Calculations on hexagonal PtNi7 (P-6m2) (uniaxial strain ε = +1.5% along [11-20]) with DFT (PBEsol) yield a mean lateral strain ε_lat of -0.478 %.
Calculations on trigonal ScInCr2O8 (P-3m1) with DSH yield a theoretical direct gap E_g,dir of 2.648 eV.
Calculations on AgNCO (Cmcm) (at 8 GPa) with M06-SX yield a theoretical direct gap E_g,dir of 3.460 eV and an orientationally averaged effective hole mass (harmonic average) of 0.798 m₀.
With DD-r2SCANH, we obtain for monoclinic LiAs3O8 (C2/m) a theoretical E_gap of 4.43 eV.